DFT results

* monolayer MoS2, one impact of a neutral 25 eV Ne atom, incident along the normal, aimed at a point 0.1 Å from the highest Mo atom, on a line that passes 1.77 Å from S at the top and 1.80 Å from S at the top, slab at 0 K: r2SCAN molecular dynamics (remark: one trajectory, not a mean) Ne projectile depth at deepest penetration (from the topmost host atom, positive downward) 0.17 Å, minimum projectile–Mo separation during the impact 1.46 Å, minimum projectile–S separation during the impact 1.86 Å, peak recoil kinetic energy of any single S atom in the slab 4.13 eV, peak recoil kinetic energy of any single Mo atom in the slab 5.86 eV